DFT results

Task: estimate the r2SCAN+U result for Ba3V2O7 in I4/mmm.
Answer: ΔHf -2.91 eV per atom

Q: What does r2SCAN+rVV10 give for anti-Ruddlesden–Popper Ca4Bi2O?
A: The calculated smallest direct band-gap energy Eg,dir is 1.45 eV.

Q: What does r2SCAN+U give for Mn24Si8O32ClF15 in P1?
A: The total magnetic moment per atom is 0.00 μB per atom.

Task: estimate the r2SCAN+U result for Gd2Mo4O15 in P-1.
Answer: formation energy of a surface O vacancy 3.78 eV

Task: estimate the the study of doping limits (r2SCAN, against HSE06's band edges) result for La3AgSiS7 in P63.
Answer: CBM energy minus n-type Fermi-level pinning energy 0.913 eV

Q: What does r2SCAN+rVV10 give for CsAlSe2 in C2/c?
A: The calculated smallest direct band-gap energy Eg,dir is 3.45 eV.

Q: What does r2SCAN give for Ca4AsCl5 in C2/m?
A: The shear modulus is 14 GPa and the Young's modulus of elasticity is 36 GPa.

Q: What does r2SCAN give for a neutral vacant C site in Ti2VC3 in Immm (C-rich)?
A: The ΔEf is 0.10 eV.